{"compound": "trigonal SnPtS2Te2", "space_group": "P3m1, no. 156", "method": "MVS", "density of states within about 0.2 eV of the Fermi level [states/eV per atom]": 0.212}
{"compound": "tetragonal YCo2P2", "space_group": "I4/mmm, no. 139", "method": "r²SCAN+rVV10", "density of states within about 0.2 eV of the Fermi level [states/eV per atom]": 0.314, "spin polarisation near the Fermi level [%]": 5.00, "largest spin moment on one atom [μB]": 0.846}
{"compound": "orthorhombic AgAuCuZn", "space_group": "Pmmm, no. 47", "system": "on the lattice of RhAuCuZn", "method": "rev-vdW-DF2", "density of states within about 0.2 eV of the Fermi level [states/eV per atom]": 0.282, "mean Fermi velocity [10⁵ m/s]": 9.847}
{"compound": "tetragonal HfPtGe2", "space_group": "P4/nmm, no. 129", "method": "HSE06", "density of states within about 0.2 eV of the Fermi level [states/eV per atom]": 0.381, "shear modulus (Hill average) [GPa]": 66.30, "Young's modulus (Hill average) [GPa]": 171.1, "elastic constant C11 [GPa]": 189.9, "elastic constant C12 [GPa]": 89.57, "elastic constant C13 [GPa]": 115.6}